Tl3In3Se2S4 (R-3m)
functional: HSE06 hybrid DFT
calculated direct gap E_g^dir: 1.64 eV

bismuth scandium selenide BiScSe3 (P2/m)
functional: HSE06 hybrid DFT
calculated direct gap E_g^dir: 1.90 eV

silver beryllium chloride Ag2BeCl4 (I-42m)
functional: HSE06 hybrid DFT
calculated direct gap E_g^dir: 4.26 eV

Be7Se4S3 (R3)
functional: HSEsol
calculated direct gap E_g^dir: 4.14 eV
density: 3.62 g/cc
energy above the convex hull of competing phases: 10 meV per atom

Cs5(O2)2(OH)3·H2O (P1)
functional: HSE06 hybrid DFT
calculated direct gap E_g^dir: 2.27 eV

sodium zinc sulfide Na2ZnS2 (Ibam)
functional: HSEsol
calculated direct gap E_g^dir: 3.50 eV
density: 2.83 g/cc
energy above the convex hull of competing phases: 10 meV per atom

iron chromium bromide Fe2CrBr6 (Pnnm)
functional: r2SCAN+U+rVV10
calculated direct gap E_g^dir: 1.19 eV

Cu2MgGeSe4 (Pmn2_1)
functional: HSE06 hybrid DFT
calculated direct gap E_g^dir: 1.33 eV

Ba2TeSe3 (P2_1)
functional: HSE06 hybrid DFT
calculated direct gap E_g^dir: 1.45 eV

potassium iron telluride KFe2Te3 (P2_1/m)
functional: HSE06 hybrid DFT
calculated direct gap E_g^dir: 1.51 eV

potassium barium tin iodide K2BaSnI6 (R3)
functional: r2SCAN meta-GGA
calculated direct gap E_g^dir: 3.48 eV

K2Pd3S4 (Fmmm)
functional: HSE06 hybrid DFT
calculated direct gap E_g^dir: 2.11 eV

cesium yttrium cadmium sulfide CsYCdS3 (R3m)
functional: HSE06 hybrid DFT
calculated direct gap E_g^dir: 3.26 eV

mercury vanadium oxide HgVO3 (R-3)
functional: r2SCAN+U
calculated direct gap E_g^dir: 2.57 eV

barium terbium oxide BaTb2O4 (Pnma)
functional: HSE06 hybrid DFT
remark: 4f levels left out
calculated direct gap E_g^dir: 4.72 eV

lithium magnesium bromide Li2MgBr4 (Cmmm)
functional: HSE06 hybrid DFT
calculated direct gap E_g^dir: 5.85 eV

ThCN (C2/m)
functional: HSE06 hybrid DFT
calculated direct gap E_g^dir: 3.02 eV
density: 8.50 g/cc
energy above the convex hull of competing phases: 63 meV per atom

thallium lutetium copper sulfide TlLu2CuS4 (Cmcm)
functional: HSE06 hybrid DFT
calculated direct gap E_g^dir: 2.18 eV

rubidium fluoride RbF2 (I4/mmm)
functional: PBE0
calculated direct gap E_g^dir: 4.83 eV
density: 3.04 g/cc
energy above the convex hull of competing phases: 57 meV per atom

RbK2Br3 (I4/mmm)
functional: HSE06 hybrid DFT
calculated direct gap E_g^dir: 5.61 eV

lanthanum cerium oxide La2CeO5 (C2/c)
functional: HSE06 hybrid DFT
calculated direct gap E_g^dir: 4.18 eV

nickel technetium oxide NiTcO3 (Pnna)
functional: r2SCAN+U
calculated direct gap E_g^dir: 1.55 eV

lithium chromium oxide LiCrO4 (Cmcm)
functional: HSE06 hybrid DFT
calculated direct gap E_g^dir: 2.05 eV

CsLi4GaO4 (C2221)
functional: DFT (PBE)
calculated direct gap E_g^dir: 3.71 eV

manganese oxide Mn3O5 (P2/c)
functional: r2SCAN+U
calculated direct gap E_g^dir: 0.16 eV

AcSbSiO6 (P312)
functional: HSE06 hybrid DFT
calculated direct gap E_g^dir: 5.65 eV

palladium fluoride PdF4 (Fdd2)
functional: HSE06 hybrid DFT
calculated direct gap E_g^dir: 2.98 eV

K2Be2GeSe (Imm2)
functional: HSE06 hybrid DFT
calculated direct gap E_g^dir: 1.00 eV

anhydrite-type NaClO4
functional: HSE06 hybrid DFT
calculated direct gap E_g^dir: 8.11 eV
density: 2.44 g/cc
energy above the convex hull of competing phases: 99 meV per atom
lab value: density = 2.5 g/cm³ (orthorhombic, single crystal)

silver magnesium aluminum sulfide AgMg2AlS4 (Pmn2_1)
functional: HSE06 hybrid DFT
calculated direct gap E_g^dir: 3.88 eV

calcium lanthanum iron oxide Ca3La2Fe3O12 (P-1)
functional: r2SCAN meta-GGA
calculated direct gap E_g^dir: 1.21 eV

MgCl2·2H2O (C2/m)
functional: r2SCAN+D3
calculated direct gap E_g^dir: 6.19 eV